Simulation summary

monoclinic HfO2(-111) ALD starting surface with 2.3 terminal hydroxyls and 2.3 bridging hydroxyls (OH) per nm², reaction O-H* + O-Hf(NEt2)3* → (O)2Hf(NEt2)2* + HNEt2 (later ligand exchange; following O-H* + Hf(NEt2)4 → O-Hf(NEt2)3* + HNEt2; the grafted Hf is bonded to two O of the surface), 1.31 nm² cell by HSE06-D3(BJ)//r2SCAN+rVV10 (remark: r2SCAN+rVV10 missed its lab check on barriers; a higher saddle may lie on the way; the path ends above the lowest product, and the step's own rise may be far lower) → Ea,overall incl. desorption (largest energy increase from any state to a later one) 1.25 eV
hydroxylated α-Al2O3(0001), with 15.3 bridging OH per nm², reaction O-H* + SiMe3(OMe) → O-SiMe3* + MeOH (first ligand exchange), 1.37 nm² cell by rev-vdW-DF2//r2SCAN+rVV10 (remark: r2SCAN+rVV10 missed its lab check on barriers; the path ends above the lowest product, and the step's own rise may be far lower) → Ea,overall incl. desorption (largest energy increase from any state to a later one) 2.15 eV
fluorinated monoclinic ZrO2(001), with 7.5 bridging F per nm², etch step *ZrF2 + *O + HF(g) + H2O(g) → *ZrF2-F + *O-H + H2O(g) (HF splitting its H-F bond over ZrF2 and O, with H2O as the proton's relay), 1.07 nm² cell by RPBE//r2SCAN+rVV10 (remark: not checked against measurements; no saddle was found; the barrier from the intact adsorbed state is unknown) → effective activation energy Ea,eff (largest rise from any state to any subsequent state, desorption included) 0.34 eV
5-coordinate surface site on α-AlF3(01-12), ligand transfer F* + SiCl(CH3)3 → Cl* + SiF(CH3)3, which hands Cl to a top Al atom (originally bonded to 5 F), 1.92 nm² cell by HSE06-D3(BJ)//r2SCAN+rVV10 (remark: r2SCAN+rVV10 missed its lab check on barriers; a more strongly bound state lies off this path; the ligand ends on another atom) → Ea,overall (largest rise from any state to a later one, incl. desorption) 1.04 eV
hydroxylated β-Ga2O3(010) with a terminal-OH coverage of 5.8 per nm² and a bridging-OH coverage of 5.8 per nm², reaction O-H* + In(acac)3 → O-In(acac)2* + Hacac (first ligand exchange), 1.37 nm² cell by RPBE//r2SCAN+rVV10 (remark: r2SCAN+rVV10 missed its lab check on barriers; the saddle may be that of another motion) → Ea,overall incl. desorption (largest energy increase from any state to a later one) 2.09 eV
α-cristobalite SiO2(101) with 4.9 single silanols per nm², reaction O-Zr(C5H5)(NMe2)2* + H2 → O-ZrH(C5H5)(NMe2)* + HNMe2 (co-reactant's ligand exchange; following O-H* + ZrCp(NMe2)3 → O-Zr(C5H5)(NMe2)2* + HNMe2; the grafted Zr is bonded to one O of the surface), 1.63 nm² cell by HSE06-D3(BJ)//r2SCAN+rVV10 (remark: r2SCAN+rVV10 missed its lab check on barriers; includes a rearrangement after desorption) → overall ΔE‡ including the desorption step (greatest rise from any state to any that follows it) 1.01 eV
N in-diffusion at the Si-terminated (10-11) surface of hexagonal MoSi2, the most weakly bound atom of an adsorbed layer of 5.6 N atoms/nm² (4 per cell), with the others left on the surface, from its most stable site up to 2.15 Å deep to that 2.15 to 4.3 Å deep by r2SCAN+rVV10 on rescaled rev-vdW-DF2 geometries (remark: not checked against measurements; the layer reconstructs the surface, and other reconstructions may be lower; metastable, as a structure with another adatom moved lies lower; a lower route may have been missed) → energy barrier for the entire pathway, neglecting zero-point vibrational energy 2.60 eV
outward O diffusion step at the RuAl(110) surface terminated by Al and Ru, the most weakly bound atom of an adsorbed layer of 5.3 O atoms/nm² (4 per cell), with the others left on the surface, from its most stable site up to 2.15 Å deep to that on the surface by r2SCAN+rVV10 on rescaled rev-vdW-DF2 geometries (remark: not checked against measurements; the slab may have a lower magnetic state) → energy barrier for the entire pathway, neglecting zero-point vibrational energy 0.14 eV